Calculated properties

amorphous InGaZnO4 with a low mass density of 5.53 g cm⁻³, O atom (bonded to 2 In and 1 Zn; 1.90 Å from the defect) at an O vacancy holding two H (charge 0; as two H on metals; the missing O was bonded to 4 In; nearest metals In at 2.1 Å, In at 2.3 Å, In at 2.3 Å, In at 2.5 Å and Zn at 3.5 Å) by LAK on r2SCAN geometries (remark: such values missed their lab check; a learned potential made the glass; the structure isn't a minimum in HSE06; the sign means little, as η is near 1) => ¹⁷O QCC (C_Q) -4.14 MHz